TiN/Al₀.₆₇Sc₀.₃₃N/TiN stack in short circuit ((0001)-oriented wurtzite film, N-terminated (111) electrodes), 8 cation layers thick, ordered alloy with minority cations in zigzag chains, rock-salt TiN strained to match the film, abrupt interfaces, single domain | LDA on r2SCAN+rVV10 geometries (remark: the same calculation in r2SCAN+rVV10 missed its lab check; the electrode is strained by up to 5.6%; includes any change in the interface's bonding) | n-type Schottky barrier for P away from the electrode relative to P toward it: -0.01 eV
w-Al₀.₆₇Sc₀.₃₃N(0001) capacitor (Pt(111) electrodes, shorted, V = 0), 8 cation planes thick, ordered alloy with zigzag chains of the rarer cation, at -1% biaxial strain, fcc Pt strained to fit the film, abrupt single-domain model | PBEsol on r2SCAN+rVV10 geometries (remark: the same calculation in r2SCAN+rVV10 missed its lab check; includes any change in the interface's bonding) | n-type Schottky barrier for P away from the electrode relative to P toward it: -0.34 eV